[transition-state theory on optB88-vdW//r2SCAN+rVV10] bare TiN(100) surface, reaction MoCl5 → MoCl4* + Cl* at a full inhibitor layer of thiophene (bound by thiophene → C4H3S* + ½ H2; 3.9 per nm²), less one molecule per cell,, supercell area 1.78 nm², p_gas = 10 Pa (remark: not checked against measurements; its electronic state is in doubt; the product can fall back, so it assumes a further step that takes 1 s; with estimated vibrations): base-10 logarithm of the per-site net rate in s⁻¹ at 250 °C, assuming no competing reactions = 2.1, base-10 logarithm of the per-site net rate in s⁻¹ at 400 °C, assuming no competing reactions = 1.8, base-10 logarithm of the per-site net rate in s⁻¹ at 550 °C, assuming no competing reactions = 1.6